Calculated properties

Task: estimate the PBEsol ΔSCF on r2SCAN+rVV10 geometries result for a C atom (in C11H24HfN3, which has no bond to the surface; bonded to 3 H and N; 3.9 Å above the adsorbate-free surface's top heavy atom) of reacted HfCp(NMe2)3 (turned into C11H24HfN3 (with H from the slab, with no bond to the surface)) on Ru(0001), with a full layer of H in fcc hollows (coverage 0.99 per nm²) (remark: its lab check passed, but had no case like this; other products may be lower; the hole is probably overscreened in this small cell; a charge-transfer final state, so the main line may lie higher).
Answer: Fermi-referenced C 1s XPS binding energy calibrated to a single measured peak 286.29 eV

Q: What does PBEsol ΔSCF on r2SCAN+rVV10 geometries give for a C atom (in a molecule with no bond to the surface; bonded to H, 2 C and Ru; one of 10 alike) of intact adsorbed RuCp2 on OH-terminated α-cristobalite SiO2(101) bearing 4.9 single Si–OH groups per square nanometer (adsorbed at an areal density of 0.61/nm²) (remark: its lab check passed, but had no case like this)?
A: The carbon 1s ionisation energy referred to the adsorbate-free surface's vacuum level after calibration against a single measured line is 290.32 eV.